At the r²SCAN+rVV10 level, a 4 ML MoS₂ film with an AbA-CaC-AbA-BcB stacking pattern (stacking listed bottom to top, anions in uppercase) (remark: not checked against measurements) shows an atom-averaged electrostatic potential of layer 2 minus that of layer 1 (counting from the bottom) of 61.5 mV, a net electron transfer from layer 1 to the overlying layer 2 of -1.80 ×10¹² cm⁻², an atom-averaged electrostatic potential of layer 3 minus that of layer 2 (counting from the bottom) of -55.2 mV, a net electron transfer from layer 2 to the overlying layer 3 of 1.78 ×10¹² cm⁻², an atom-averaged electrostatic potential of layer 4 minus that of layer 3 (counting from the bottom) of -62.1 mV and a net electron transfer from layer 3 to the overlying layer 4 of 1.77 ×10¹² cm⁻².

According to DFT-LDA, a 5-layer stack of BN in Ab Bc Cb Bc Cb stacking (stacking listed bottom to top, anions in uppercase) (remark: not checked against measurements) has an atom-averaged electrostatic potential of layer 2 minus that of layer 1 (counting from the bottom) of 161.2 mV, an atom-averaged electrostatic potential of layer 3 minus that of layer 2 (counting from the bottom) of 4.5 mV, an atom-averaged electrostatic potential of layer 4 minus that of layer 3 (counting from the bottom) of 0.1 mV and an atom-averaged electrostatic potential of layer 5 minus that of layer 4 (counting from the bottom) of -17.1 mV.